DFT results

According to r2SCAN, the fcc Cu(111)/ThSi₂-type LaSi₂(100) interface (bottom layer named first, 22:2 surface-cell coincidence, residual strain ≤ 2.5%, close-packed rows at 12° to those of the preceding crystal) (remark: this method missed its lab check; an idealized interface) has a Cu/LaSi₂ work of adhesion, Cu lower and LaSi₂ upper of 1.97 J m-2.
According to r2SCAN, the 14 non-hydroxyl O atoms (those within 4 Å of the defect) at interstitial H (charge -1; as a hydroxyl; nearest metals Ga at 2.4 Å, Ga at 2.5 Å, Ga at 2.5 Å, Ga at 2.8 Å and In at 2.9 Å) in amorphous In-Ga oxide (In:Ga = 1:1) (remark: not checked against measurements; a learned potential made the glass; it may ionize in a larger cell; metals trap two of the electrons, and in HSE06 such forms are almost never as stable as charge +1; includes a lasting rearrangement of the glass; without the cell's charged background, about 0.2 eV higher per unit of positive charge) has a mean initial-state O 1s core-level shift (CLS) in binding energy vs. the same atoms without the defect of -0.16 eV.